Simulation summary

* Ga2In4Se3S3, 2D slab: PBE+D3 (remark: doubtful: it includes the strain energy of another functional's geometry) mixing energy relative to isostructural In2GaSe3 and In2GaS3 sheets 5.184 meV per atom